First-principles data

monoclinic C5H5Ag2Cl2NS (P2_1/c, No. 14) by r2SCAN+rVV10 -> average Bader volume of Ag 19.6 Å³, average Bader volume of C 10.0 Å³, average Bader volume of N 12.9 Å³, average Bader volume of H 5.1 Å³, average Bader volume of S 20.8 Å³, average Bader volume of Cl 28.0 Å³
orthorhombic BaMgRhIn3 (Pmma, No. 51) by DFT (r2SCAN) -> volume per atom 25.2 A^3/atom